DFT results

[optB88-vdW on rev-vdW-DF2 geometries] bare Mo(110), ordered monolayer of the sulfonic acid C10H5F17O3S (R-SO3H → RSO3* + ½ H2, R = 1H,1H,2H,2H-perfluorodecyl), 3.58 molecules per nm², 1 per cell (remark: not checked against measurements): SAM formation energy per molecule vs the unfunctionalized surface and gas-phase precursor (negative if exothermic) = -3.74 eV